Computed values

tetragonal VAl$_2$ (I4/mmm, no. 139) by r²SCAN+D3(BJ) (remark: not the ground state) → mean atomic volume 14.4 Å^3/atom
rhombohedral Ca$_4$ZnSe$_5$ (R$\bar{3}$m, no. 166) by MACE-MPA-0 (machine-learned potential) → mean atomic volume 25.1 Å^3/atom